{"compound": "rhombohedral BaTiO3", "system": "neutral barium vacancy, 35-atom supercell, referenced to the pure elements", "method": "MACE-MPA-0 (machine-learned potential)", "defect formation enthalpy ΔH_f [eV]": 8.18}
{"compound": "Y3NiPd2Al3", "space_group": "P-6", "method": "r²SCAN+rVV10", "mean atomic volume [Å³ per atom]": 19.2}
{"compound": "CsCu2I3", "space_group": "Cmcm", "system": "neutral Cs interstitial, 24-atom cell, from the pure elements", "method": "LDA", "remark": "doubtful: it includes the strain energy of another functional's geometry", "defect formation enthalpy ΔH_f [eV]": -0.52}
{"compound": "TiNbGe4", "space_group": "Amm2", "system": "(010) surface, 5.6 Å film", "method": "PBE", "mean nearest-neighbour (NN) spacing [Å]": 2.624, "slab thickness d between the centres of the outermost atoms [Å]": 3.885, "smallest interatomic separation [Å]": 2.551}